Calculated properties

formula	symmetry	system	theory	interatomic distance d_Mg–C from the defect Mg, averaged over 2 adjacent C atoms [Å]
4H-SiC	P63mc	Mg on Si's site next to P on C's site, 4H polytype, charge 0, Cs but nearly C3v symmetry	HSE06 at r2SCAN's lattice	2.026